Calculated properties

r2SCAN meta-GGA predicts that Mg_i in AlCTa2 (space group P63/mmc) (remark: not checked against measurements; it pushes an atom of Al off its site) has a solution energy (against bulk Mg) of 2.99 eV.
optB88-vdW//rev-vdW-DF2 predicts that MoF6 adsorbed on Si-terminated Mo3Si(110) precovered with 17.7 Mo per nm² (simulation cell of 1.35 nm² in the surface plane) (remark: the same calculation in rev-vdW-DF2 missed its lab check on clean surfaces; it may split as it lands) has an adsorption energy (negative if bound) of -5.68 eV.
optB88-vdW//rev-vdW-DF2 predicts that H2 adsorbed on Si-terminated PtSi(011) (b < a < c) precovered with 12.7 Pt nm⁻² (simulation cell of 1.58 nm² in the surface plane) (remark: the same calculation in rev-vdW-DF2 missed its lab check on clean surfaces; the surface itself rearranges; the layer rearranges into a lower form than its reference; it may split as it lands; the layer is metastable) has an adsorption energy (negative if bound) of -0.05 eV.
HSE06 on r2SCAN geometries gives an O atom (neighbours Ga at 1.82 Å (which has 4 O), Ga at 1.86 Å (5 O), Ga at 2.10 Å (5 O); 2.21 Å from the defect) at an O vacancy (charge +2; the missing O was bonded to 3 Ga; nearest metals Ga at 2.0 Å, Ga at 2.0 Å, Ga at 2.3 Å, Ga at 2.8 Å and Ga at 3.0 Å) in a-InGaO (In:Ga = 1:5) (remark: such values missed their lab check; a learned potential made the glass) a quadrupole coupling C_Q of ¹⁷O of 5.53 MHz and a field-gradient asymmetry η of 0.57.
HISS gives C on N's site with added H near the interface of Al2O3 on GaN(0001) (6.1 Å from the Al2O3/N-face GaN(000-1) interface (interface 2), on the GaN side) (remark: one site in one model; shallow levels aren't counted) a stable charge across the gap of GaN of 0.00 e.
HSE06 on r2SCAN geometries predicts that an O atom (bonded to 1 Ga and 3 Zn at 1.86 to 2.05 Å) in a-GaZnO (Ga:Zn = 1:2) (melt-quench model no. 6, without defects) (remark: such values missed their lab check; a learned potential made the glass) has a quadrupole coupling C_Q of ¹⁷O of -3.28 MHz.
ωB97M-V/C-PCM//B3LYP-D4 gives HF-mediated Ge–Si bond scission in the SiGe model cluster GeH2(SiH3)-SiH3 in water (no additional explicit H2O molecules, 1 mol/L etchant, direct route without an adduct) (remark: this method missed its lab check; the change with temperature is unreliable; ωB97M-V's barriers for Ge and SiGe are far above those from measured etch rates) a log10 of the Eyring rate per bond in s⁻¹ (80 °C, 1 mol/L of etchant) of -18.4.
rev-vdW-DF2 predicts that Rh(Me-amd)(CO)2(ads) → Rh(CH3NC(CH3)NCH2)(CO)2(ads) + H(ads) on the Rh(111) surface precovered with 6.4 CH3 per nm² (1.57 nm² cell, Me-amd: N,N'-dimethylacetamidinate) has a C-H distance in the transition state (breaking bond) of 1.56 Å, a magnitude of the transition state's imaginary frequency (rigid slab) of 858 cm-1, a net Bader charge on the adsorbate in the transition state of -0.32 e and a zero-point correction to the forward barrier of -0.20 eV.
rev-vdW-DF2 gives F2/TiN(111) (Ti-terminated, clean) (coverage 1.08 per nm², reacted: split into 2 × F (on Ti), 1 F-F bond opened) (remark: the same calculation in r2SCAN+rVV10 missed its lab check; the program warned about an electronic state) a reactive adsorption energy from the gas (negative if exothermic) of -10.86 eV.
HSE06 ΔSCF on r2SCAN+rVV10 geometries predicts that an F atom (bonded to Ga of the surface; F-surface Ga 1.76 Å) of reacted NF3 (split into FN (on As and Ga) and 2 × F (on Ga)) on pristine GaAs(110) (coverage 0.74 × 10¹⁴ cm⁻²) (remark: not checked against measurements; other products may be lower) has a core-level F 1s binding-energy shift (relative to F bonded to N in gaseous NF3) of -6.47 eV.
r2SCAN meta-GGA gives an O atom (neighbours Zn at 1.94 Å (which has 5 O), In at 2.10 Å (6 O), In at 2.14 Å (6 O), In at 2.28 Å (5 O)) in a-InZnO (In:Zn = 1:2) (melt-quench model no. 5, without defects) (remark: not checked against measurements; a learned potential made the glass) an initial-state O 1s binding-energy shift (relative to its element's mean in the defect-free film) of -0.33 eV.
harmonic transition-state theory on optB88-vdW//rev-vdW-DF2 gives the dissociation of adsorbed Si3H8 into adsorbed SiH3SiH2 and SiH3 on the Co/Si-terminated CoSi(100) surface bearing 1.3 N,N'-diisopropylacetamidinate (iPr-amd) per nm² (1.56 nm² cell, iPr-amd: N,N'-diisopropylacetamidinate) (remark: the same calculation in rev-vdW-DF2 missed its lab check on clean surfaces' barriers; an adsorbate has partly split; an adsorbed state may be short-lived; it may split as it lands) a log10 of the forward rate constant in s⁻¹ (200 °C) of 9.0, a log10 of the forward rate constant in s⁻¹ (300 °C) of 9.6 and a log10 of the forward rate constant in s⁻¹ (400 °C) of 10.1.